- α-gallium mononitride, under uniaxial strain of +1% in the [11-20] direction: vdW-DF-cx lowest optical phonon at the zone centre (negative if imaginary) 137.8 cm⁻¹
- trigonal GeSi$_{2}$ (P-3m1), biaxially strained by +2% in the (0001) plane: DFT (PBEsol) lowest optical phonon at the zone centre (negative if imaginary) 66.04 cm⁻¹
- CuPt-ordered In$_{0.5}$Ga$_{0.5}$Sb (R3m): PBE+D3(BJ) lowest optical phonon at the zone centre (negative if imaginary) 34.45 cm⁻¹
- MoS$_{2}$ (molybdenum(IV) sulfide), 2D form: RPBE lowest optical phonon at the zone centre (negative if imaginary) 269.9 cm⁻¹